Simulation summary

1. a-SiO2 (4.1 OH/nm²), dichlorobis(cyclopentadienyl)hafnium adsorbed on a full inhibitor layer of (dimethylamino)trimethylsilane (bound by SiMe3(NMe2) + H* → SiC3H9* + C2H7N; 2.8 per nm²), less one molecule per cell,, 1.45 nm² of surface per supercell: HSE06-D3(BJ)//r2SCAN+rVV10 (remark: not checked against measurements; one patch of a glass that a learned potential made; the slab has a lower form) energy of molecular adsorption, with negative values meaning bound -0.95 eV
2. bare W(110) slab, isopropoxodimethylaluminium adsorbed on a full inhibitor layer of acetylacetone (enol) (bound by Hacac → C5H7O2* + ½ H2; 2.7 per nm²), less one molecule per cell,, 1.48 nm² of surface per supercell: r2SCAN+rVV10 (remark: not checked against measurements) energy of molecular adsorption, with negative values meaning bound -2.54 eV
3. bare TiN(100), tricarbonyl(trimethylenemethane)ruthenium adsorbed on a full inhibitor layer of thiophene (bound by thiophene → C4H3S* + ½ H2; 3.9 per nm²), 1.78 nm² cell: r2SCAN+rVV10 (remark: not checked against measurements) energy of molecular adsorption, with negative values meaning bound -0.81 eV
4. amorphous Si3N4 with surface densities of 4.3 NH2 and 4.3 NH per nm², 1,3-diisopropylimidazol-2-ylidene adsorbed, 2.33 nm² of surface per supercell: r2SCAN+rVV10 (remark: not checked against measurements; one patch of a glass that a learned potential made; the slab has a lower form) energy of molecular adsorption, with negative values meaning bound -1.09 eV
5. bare Ru(0001) slab, RuO4 adsorbed on a full inhibitor layer of butylamine (bound by BuNH2 → C4H10N* + ½ H2; 2.5 per nm²), less one molecule per cell,, 1.57 nm² of surface per supercell: r2SCAN+rVV10 (remark: not checked against measurements; a better pose may have been missed; the adsorbed precursor has a lower state, perhaps behind a barrier) energy of molecular adsorption, with negative values meaning bound -5.04 eV